Computed values

Ni2Sc3Zn3 [P-62m, No. 189] was studied in r²SCAN, where its elastic constant C11 equals 142 GPa, its elastic constant C12 equals 71.9 GPa, its elastic constant C13 equals 77.6 GPa, its elastic constant C33 equals 119 GPa and its elastic constant C44 equals 35.4 GPa.